[DFT (PBEsol)] MnLiNaBr2Cl2 in Pm: VRH shear modulus G = 11.93 GPa, VRH-averaged elastic modulus E = 29.89 GPa, highest Gamma-point phonon wavenumber of the calculated cell = 301.4 1/cm, largest single-site spin moment (m_max) = 4.448 μ_B, ΔE_mix vs. Pmm2 Li2MnBr2Cl2 and Pmm2 Na2MnBr2Cl2 = -1.507 meV per atom, Poisson's ratio from the Hill-averaged bulk and shear moduli = 0.253
[BEEF-vdW] CuScY in P31m, neutral missing Y atom, 27-atom simulation cell, with respect to the elemental phases (remark: doubtful: it includes the strain energy of another functional's geometry): ΔEf = 2.63 eV
[DFT (LDA)] Zr3MgN4 in I4/mmm, As-for-N substitution (next to 2 Mg and 4 Zr), 1 of 20 replaced (remark: doubtful: it includes the strain energy of another functional's geometry): ΔE_sub = 5.02 eV
[hybrid DFT (HSE06)] Hf4RhPd in Cmmm, (100) surface, 6.9 Å film: electron work function = 3.93 eV
[DFT (r2SCAN)] α-Sn in Fd-3m, Pd substituting for Sn, 1 in 32: density of states N(E) averaged over approximately EF ± 0.4 eV = 0.243 states/eV per atom
[DFT (r2SCAN)] Ga4Al3N5P2 in Cm, Hg substituting for Ga (site 3 of 4), 1 in 8: ΔE_sub = 3.47 eV
[SOGGA] TiHg2Cd in P4/mmm: density of states N(E) averaged over approximately EF ± 0.4 eV = 0.835 states/eV per atom, DOS spin polarization near EF = -3.14 %, largest single-site spin moment (m_max) = 0.501 μ_B
[hybrid DFT (HSE06)] (1 0 0) BiCaLi surface in Pnma, 3.8 Å slab: computed smallest valence-to-conduction band gap at the same k-point = 1.383 eV
[SG4] Au4AgIn3Bi2 in P3m1, Sn substituting for Bi (11-fold site), 1 in 6: ΔE_sub = -0.32 eV
[DFT (LDA)] CoAsO4 in C2/m, sheet, 2 layers: directionally averaged hole effective mass (harmonic mean) = 4.017 m0
[TASK] V3SrO7 in Pmmn, Au-for-vanadium substitution (10-fold site), x_Au = 16.7%: computed largest energy gap near the Fermi level = 0.292 eV, computed HOMO-LUMO gap = 0.292 eV
[DFT (r2SCAN)] Hg4Cd2MgTe7 in P1, In-for-Hg substitution (site 2 of 4), 1 of 8 replaced (remark: doubtful): ΔE_sub = -0.01 eV
[hybrid DFT (HSE06)] PdMgSrBa in R3m (remark: doubtful): mean carrier speed at the Fermi energy = 4.056 10⁵ m/s
[r2SCAN+D3(BJ)] ZnCd2MgO4 in C2/m, neutral missing O atom (next to 3 Cd, 1 Mg and 2 Zn), 32-atom supercell: computed largest energy gap near the Fermi level = 1.222 eV, computed HOMO-LUMO gap = 1.222 eV
[rVV10] ScSbSe2Te in Cm: formation energy per atom = -0.88 eV per atom
[DFT (LDA)] (1 0 0) lithium zirconate surface in Cmmm, 10.5 Å slab: conduction band minimum below the vacuum level = 2.78 eV
[DFT (PBEsol)] Ga6PSb5 in Pmm2, Al substituting for Ga (site 3 of 4), 1 in 24: ΔE_sub = 0.04 eV
[DFT (PBEsol)] FrAuI2Cl in I4/mmm, (100) surface, 16.2 Å film: IP = 5.83 eV
[PET-OMAD-S (machine-learned potential)] (1 0 0) Rh2Ti2La surface in I4/mmm, 6.4 Å slab: E_surf = 1.56 J/m2
[HISS] Al4InP4As in Imm2, neutral In-on-Al antisite defect (site 3 of 4), 30-atom supercell: computed largest energy gap near the Fermi level = 2.248 eV, computed HOMO-LUMO gap = 2.248 eV
[DFT (r2SCAN)] Cu4GaP10 in R3m: unit cell dimension a = 7.058 Å, c-axis length = 17.56 Å
[hybrid DFT (HSE06)] Al3AuPt2Zr3 in P31m, Ni-for-Pt substitution, 1 of 6 replaced: density of states N(E) averaged over approximately EF ± 0.4 eV = 0.399 states/eV per atom
[r2SCAN+rVV10] K2SrBe2F8 in R-3m, Li substituting for Be, 1 in 8: net μ_spin per cell = 1 μ_B, largest single-site spin moment (m_max) = 0.213 μ_B
[DFT (PBEsol)] PtTi3Se6 in R-3, neutral O interstitial defect, 30-atom simulation cell, with respect to the elemental phases: ΔEf = -1.11 eV
[DFT (LDA)] (11-20) Zn3Cd2STe4 surface in R3m, 4.3 Å slab: conduction band minimum below the vacuum level = 3.39 eV
[DFT (PBEsol)] (0 0 1) Sn2InAu8 surface in C2/m, 6.4 Å slab: E_surf = 0.72 J/m2
[hybrid DFT (HSE06)] (1 0 1) Au2SiTe4 surface in I-42m, 5.2 Å slab: computed VBM–CBM gap = 0.00 eV
[optPBE-vdW] BaHBr2 in P2/m: compression modulus = 26 GPa
[BEEF-vdW] HfRuNiSi2 in I-4m2, neutral Ni-on-Hf antisite, 25-atom cell, from the pure elements (remark: doubtful: it includes the strain energy of another functional's geometry): ΔEf = 2.76 eV
[PET-MAD-S 1.6 (machine-learned potential)] PbSn4Ge3Se2Te6 in Pm: compression modulus = 29 GPa
[DFT (PBEsol)] LiNbO3-type MgTiO3 in R3c, (11-20) surface, 7.6 Å film: E_surf = 1.43 J/m2
[TM] PdRhFe in P4/nmm: density of states N(E) averaged over approximately EF ± 0.2 eV = 0.989 states/eV per atom, DOS spin polarization near EF = -3.74 %, largest single-site spin moment (m_max) = 2.903 μ_B